Ba₂Pt₂I in P6₃/mmc was studied in r²SCAN+rVV10 (remark: the magnetic order is undecided), where its magnetisation μ_0M equals 0.02 T, its magnitude of the spin polarization at the Fermi level equals 24 % and its energetic preference for ferromagnetism over the lowest-lying alternative ordering equals 0.0 meV per magnetic atom.
Within HSE06 hybrid DFT, Cs₄RbAu₂Cl₃ in P2/m is found to have a calculated electronic band gap of 2.74 eV.
Within r2SCAN meta-GGA, ThRh2B2C in I4/mmm is found to have a phonon-limited resistivity at 300 K along the most conductive direction (r2SCAN) of 11.67 uOhm cm, a maximum-to-minimum directional resistivity ratio from the r²SCAN functional of 1.23, a Ziman resistivity ρ_e-ph at T = 77 K (r²SCAN) of 1.71 uOhm cm, a phonon-limited (1/ρ)(dρ/dT) at T = 300 K from r2SCAN of 0.41 % per K, a τ_Drude (300 K, r2SCAN) of 19.1 fs and a r2SCAN plasma frequency of 4.39 eV.
Within r²SCAN+rVV10, Ni8Bi8SI2 in Pmmn is found to have a ΔE_f of -0.16 eV per atom.
Zr2AsPo2 in R-3m was studied in r2SCAN meta-GGA, where its phonon contribution to the resistivity at T = 300 K along the best-conducting axis equals 39.45 uOhm cm, its ratio of the resistivity along the least conductive direction to that along the most conductive equals 6.15, its Ziman resistivity ρ_e-ph at T = 77 K (r²SCAN) equals 9.37 uOhm cm, its phonon-limited (1/ρ)(dρ/dT) at T = 300 K from r2SCAN equals 0.36 % per K, its τ_Drude (300 K, r2SCAN) equals 7.8 fs and its r2SCAN plasma frequency equals 3.38 eV.
OsAsP in Pmn2₁ was studied in r²SCAN, of the electrons alone, at long wavelengths, where its optical index n equals 4.130 and its Δn equals 0.508.
Within r²SCAN+rVV10, TlOH in P2₁3 is found to have a shear elastic modulus of 8 GPa and a Young's modulus (Y) of 21.4 GPa.
Within r²SCAN, from the optical spectrum, Li₂₅Lu₆Ir₅ in P4/mmm (wavelength: 633, thickness: 10) is found to have a Drude plasma energy ħω_p of 3.39 eV.